1. monoclinic CrSeBr (C2/m), uud state: hybrid DFT (HSE06) net spin moment 0.33 μB/atom
2. tetragonal Pd3NiAu2 (P4/mmm), lattice parameters set to Pd3NiCu2 values: DFT (PBEsol) net spin moment 0.16 μB/atom
3. cubic V2Si2O7 (Fd-3m): DFT (PBEsol) net spin moment 0.36 μB/atom
4. monoclinic Ag2VGaO4 (C2/m): DFT (r2SCAN) net spin moment 0.00 μB/atom
5. orthorhombic Mn2Co3Au3 (Pmmm), lattice parameters set to Mn2Pd3Au3 values: HISS (remark: doubtful: the cell isn't fully relaxed) net spin moment 1.93 μB/atom
6. cubic Fe (Fm-3m), +2.4% shear, axes [001] and [110]: r2SCAN-L net spin moment 1.03 μB/atom [measured: unstrained Fe (phase not stated): saturation moment per atom = 2.22 μB (bulk crystalline)]
7. tetragonal Mo2FeGaN (P4/mmm): DFT (LDA) net spin moment 0.27 μB/atom
8. hexagonal NiCo6Ge (P-6m2), (0001) plane strained biaxially by +1.5%, remaining dimensions unchanged: DFT (r2SCAN) net spin moment 1.38 μB/atom
9. rhombohedral Ca2OsBiO6 (R-3), -3% (0001) biaxial strain: HSE12 net spin moment 0.30 μB/atom
10. tetragonal Mo2FeB2 (P4/mbm): DFT (r2SCAN) net spin moment 0.47 μB/atom
11. Sr3RuFe2O9 (P4/mmm): vdW-DF-cx net spin moment 0.50 μB/atom
12. rhombohedral NpNi2 (R-3m), +1% [0001] uniaxial strain: DFT (PBEsol) net spin moment 0.00 μB/atom [measured: unstrained NpNi2 (Fd-3m): saturation moment per atom = 0.4 μB]
13. orthorhombic Fe14AlSn (Cmmm), -1% (010) biaxial strain: DFT (r2SCAN) net spin moment 2.29 μB/atom
14. LaMn2GeSi (I4mm), +1.5% biaxial strain in the (001) plane: DFT (PBEsol) net spin moment 0.71 μB/atom
15. tetragonal CrCo2NiN (P4/mmm): BEEF-vdW net spin moment 0.97 μB/atom
16. cubic LaFe3O4 (Pm-3n), lattice parameters set to LaAg3O4 values: HSEsol net spin moment 1.41 μB/atom
17. orthorhombic VS (Cmcm), lattice parameters set to VSe values: DFT (LDA) net spin moment 0.00 μB/atom
18. cubic NaMoIn2F6 (Fm-3m): DFT (LDA) net spin moment 0.30 μB/atom
19. ZrIrCo4 (F-43m), +0.5% uniaxial strain along [001]: hybrid DFT (HSE06) net spin moment 1.41 μB/atom
20. triclinic C6H16CoN10O8 (P-1), +2.4% (001) biaxial strain: r2SCAN+D3(BJ) net spin moment 0.07 μB/atom
21. orthorhombic Nb3VO8 (Pmmm): DFT (PBEsol) net spin moment 0.19 μB/atom
22. cubic V4Fe7RhSi4 (P-43m): MS-PBEl net spin moment 0.29 μB/atom
23. trigonal CsInVCl6 (P312), ↑↑↓↓ spin order: r2SCANh net spin moment 0.00 μB/atom
24. CoFe7B4 (Amm2), at 6 GPa: DFT (PBEsol) net spin moment 0.97 μB/atom